Calculated properties

Compound & Case & Method & Remark & Result \\
\hline
unpassivated GaAs(110) surface & reaction MoO2Cl2 → MoO2Cl* + Cl* (dissociative adsorption), 1.35 nm² supercell & RPBE//r2SCAN+rVV10 & r2SCAN+rVV10 missed its lab check on barriers & activation barrier (from the adsorbed state) 0.36 eV; transition-state energy (relative to the separated reactants) 0.24 eV; reverse barrier 0.61 eV \\
clean ruthenium (0001) surface & reaction Mo(NMe2)4 → Mo(NMe2)3* + NMe2* (Mo(NMe2)4 = tetrakis(dimethylamido)molybdenum), surface cell area 1.01 nm² & rev-vdW-DF2//r2SCAN+rVV10 & r2SCAN+rVV10 missed its lab check on barriers; a structure isn't fully relaxed; crowded by its periodic images; the path was followed in a higher electronic state & activation barrier (from the adsorbed state) 0.33 eV; transition-state energy (relative to the separated reactants) -3.40 eV \\
amorphous MoO3 with an OH density of 4.1 nm⁻², as a model of native Mo oxide & reaction O-H* + MoO2(acac)2 → O-MoO2(acac)* + Hacac (MoO2(acac)2 = bis(acetylacetonato)dioxomolybdenum), surface cell area 1.46 nm² & HSE06-D3(BJ)//r2SCAN+rVV10 & r2SCAN+rVV10 missed its lab check on barriers; from a constrained structure, not a true saddle; one patch of a glass that a learned potential made & activation barrier (from the adsorbed state) 1.50 eV; transition-state energy (relative to the separated reactants) -0.18 eV \\
hydrogen-terminated 4H-SiC(11-20) surface & reaction SiHCl(g) + H* → SiH2Cl* (insertion in a surface bond) at a surface Si atom, 1.07 nm² supercell & ωB97M-V//r2SCAN+rVV10 with a CCSD(T) cluster correction & not checked against measurements & activation barrier (from the adsorbed state) 0.41 eV; transition-state energy (relative to the separated reactants) -0.22 eV; reverse barrier 1.77 eV \\